MnNBr [P-6m2]; DFT-LDA (remark: not the ground state); net magnetization 1.25 μB/atom
rhombohedral KTiS2 [R-3m, #166]; DFT (PBE); net magnetization 0.24 μB/atom
orthorhombic CsNiAsO4 [Pna21, #33]; r2SCAN meta-GGA; net magnetization 0.29 μB/atom
trigonal Ge2V2Te5 [P-3m1, #164]; rSCAN; net magnetization 0.46 μB/atom
monoclinic FeCoSn2 [P21, #4]; DFT-LDA; net magnetization 0.32 μB/atom
tetragonal MnCuZnAl [P4mm, #99]; MS2; net magnetization 0.63 μB/atom
α-Fe; DFT-LDA; net magnetization 2.01 μB/atom; vs expt.: saturation moment per atom = 2.21 μB (total moment, spin plus orbital)
Mo3Fe3GaGe [Pm], on the lattice of Mo3Fe3SnGe; r2SCAN meta-GGA; net magnetization 0.91 μB/atom
rhombohedral CoNi2Cu2 [R-3m, #166]; revPBE; net magnetization 0.57 μB/atom
cubic MgMnBi [F-43m, #216]; DFT (PBEsol); net magnetization 1.23 μB/atom
monoclinic VSnAs2Cl2 [P2/m, #10], P = 0.5 GPa; DFT (PBEsol); net magnetization 0.15 μB/atom
trigonal CuGaO2 [P3m1, #156], P = 4 GPa; PBEsol+U; net magnetization 0.03 μB/atom
orthorhombic MnFePdNi [Pmmm, #47]; DFT (PBE); net magnetization 1.83 μB/atom
tetragonal MoFeIn [I4mm, #107]; DFT (PBE); net magnetization 0.47 μB/atom
orthorhombic FeCoNi2 [Pmm2, #25], -1% biaxial strain parallel to (001); DFT (PBEsol); net magnetization 1.40 μB/atom
hcp Ni; WC; net magnetization 0.66 μB/atom; vs expt.: Ni (Fm-3m): saturation moment per atom = 0.616 μB (extrapolated to 0 K)
monoclinic Fe2As3O10 [P21/m, #11]; PBE+U; net magnetization 0.00 μB/atom
β-NiMn; DFT (PBEsol); net magnetization 2.15 μB/atom
triclinic Mn3WO6 [P-1, #2]; r2SCAN meta-GGA; net magnetization 0.00 μB/atom
rhombohedral HfFeNO [R3m, #160]; DFT (PBEsol); net magnetization 0.75 μB/atom
monoclinic CaCo2Si4O12 [C2, #5]; HSE03; net magnetization 0.42 μB/atom
rhombohedral BiFeO3 [R3c], -3% biaxial strain in the (10-10) plane, other dimensions held; DFT (PBE) (remark: not the ground state); net magnetization 0.66 μB/atom; vs expt.: BiFeO3 (perovskite): saturation moment per atom = 0.01 μB (in a saturating field, 5 K, weak ferromagnetism of canted antiferromagnet, epitaxial film, SQUID magnetometry)
Fe2RuPd2Ni3 [Pmm2], -1.5% biaxial strain in the (010) plane; DFT (PBE); net magnetization 1.15 μB/atom
tetragonal Fe2Ni [I4/mmm, #139]; DFT (PBE); net magnetization 1.89 μB/atom